## Ta5Mo3 (C2/m)
EAM (force field) results
atomic volume: 17.0 A^3/atom

## Ba2SiO4 (P21/m), (010) surface, thickness t = 14.2 Å
DFT-PBEsol results
surface energy σ: 0.58 J/m²

## wolframite-type InVO4 (P2/c), Ru replacing In, sublattice concentration 1/8
PBEsol+DMFT results
highest long-lived on-site d-electron moment in the paramagnetic (PM) phase: 0.888 μB
maximum instantaneous local moment of a d shell: 1.505 μB

## half-Heusler ScNiSb, (110) surface, thickness t = 8.5 Å
DFT-HSE06 results
IP: 3.94 eV